- polar orthorhombic hafnium dioxide in Pca2_1, W interstitial, lowest-energy structure on the migration pathway: GGA-PBEsol (remark: not checked against measurements) minimum principal component of the elastic dipole tensor, charge state +2, Fermi level at the valence band maximum (positive for expansion) 14.7 eV, P_2 (principal elastic dipole components ordered P_1 ≤ P_2 ≤ P_3, positive = expansive), q = +2, E_F = E_VBM 23.1 eV, P_1 in the +2 charge state for E_F = E_v (elastic dipole principal values ordered P_1 ≥ P_2 ≥ P_3, positive for dilatation of the crystal) 28.3 eV